Q: What does HSEsol give for BaCuScSe3 in C2/m, No. 12?
A: The energy of formation is -1.63 eV per atom.

Task: estimate the DFT (r2SCAN) result for YRuSi in Pnma, No. 62.
Answer: energy of formation -0.87 eV per atom

Task: estimate the DFT (r2SCAN) result for AgRhF6 in P-1, No. 2.
Answer: energy of formation -1.59 eV per atom

Q: What does DFT (r2SCAN) give for NaBaTa2O6 in P63/mmc?
A: The energy of formation is -2.98 eV per atom.

Q: What does DFT (r2SCAN) give for CeOs2Si2 in I4/mmm, No. 139 (ISPIN = 1)?
A: The energy of formation is -0.76 eV per atom.

Q: What does DFT (r2SCAN) give for KLiF2 in P4/mmm?
A: The energy of formation is -2.93 eV per atom.

Task: estimate the r2SCAN+U result for sodium cobalt oxide (NaCoO2) in I-42d, No. 122.
Answer: energy of formation -1.40 eV per atom

Q: What does r2SCAN+rVV10 give for CuSe2O5 in C2/c?
A: The energy of formation is -0.78 eV per atom.

Q: What does r2SCAN+U give for LiNi6CoO8 in Fm-3m, No. 225?
A: The energy of formation is -1.34 eV per atom.

Q: What does DFT (r2SCAN) give for Bi2CoMnO6 in R3, No. 146?
A: The energy of formation is -1.48 eV per atom.

Task: estimate the DFT (PBE) result for K2LiVO4 in C2.
Answer: energy of formation -2.22 eV per atom

Task: estimate the DFT (r2SCAN) result for Ru9Zn7Sb8 in Fm-3m, No. 225.
Answer: energy of formation -0.22 eV per atom

Q: What does hybrid DFT (HSE06) give for LaLuO2F2 in P2/c, No. 13?
A: The energy of formation is -3.98 eV per atom.

Task: estimate the r2SCAN+rVV10 result for Mg7Zr3As4Se6 in P3m1, No. 156 (ISPIN = 1).
Answer: energy of formation -1.35 eV per atom

Task: estimate the DFT (r2SCAN) result for MnTlAs in P4/nmm, No. 129.
Answer: energy of formation -0.31 eV per atom

Task: estimate the DFT (r2SCAN) result for LiMnO(SO4) in Cc, No. 9.
Answer: energy of formation -1.86 eV per atom

Q: What does DFT (PBEsol) give for Cs3Pb2F11 in I4/mmm, No. 139?
A: The energy of formation is -2.35 eV per atom.

Q: What does DFT (r2SCAN) give for SrPa2O6 in C2/m, No. 12?
A: The energy of formation is -3.87 eV per atom.

Task: estimate the DFT (PBE) result for Dy4Tl3 in R-3, No. 148.
Answer: energy of formation -0.30 eV per atom

Task: estimate the hybrid DFT (HSE06) result for thulium(III) sulfide (Tm2S3) in Pnma, No. 62.
Answer: energy of formation -2.27 eV per atom

Task: estimate the DFT (PBE) result for CeRh4In3 in P4/mmm.
Answer: energy of formation -0.52 eV per atom

Task: estimate the DFT (r2SCAN) result for KPd3Pb2 in P6/mmm, No. 191.
Answer: energy of formation -0.28 eV per atom

Task: estimate the DFT (r2SCAN) result for Zr3P in I-4, No. 82.
Answer: energy of formation -0.92 eV per atom

Task: estimate the DFT (r2SCAN) result for Na5AuAs2 in R-3m, No. 166.
Answer: energy of formation -0.57 eV per atom

Task: estimate the r2SCAN+D4 result for (SeOCl2)2(Cl2) in P-1.
Answer: energy of formation -0.49 eV per atom

Q: What does DFT (PBE) give for Sr3VO4F in I4/mcm, No. 140?
A: The energy of formation is -2.77 eV per atom.

Task: estimate the hybrid DFT (HSE06) result for KAuPb in P6_3/mmc, No. 194.
Answer: energy of formation -0.11 eV per atom

Q: What does r2SCAN+rVV10 give for CsNb2I7 in Fdd2?
A: The energy of formation is -0.84 eV per atom.

Task: estimate the r2SCAN+rVV10 result for LiIrTe2 in P-3m1, No. 164.
Answer: energy of formation -0.58 eV per atom

Task: estimate the r2SCAN+rVV10 result for Cs4Bi2MnCl12 in R-3m, No. 166.
Answer: energy of formation -1.86 eV per atom

Q: What does r2SCAN+rVV10 give for Th2ZrTe7 in P2_1/m, No. 11 (ISPIN = 1)?
A: The energy of formation is -1.10 eV per atom.

Task: estimate the DFT (r2SCAN) result for ScTiCo2H6 in Amm2.
Answer: energy of formation -0.40 eV per atom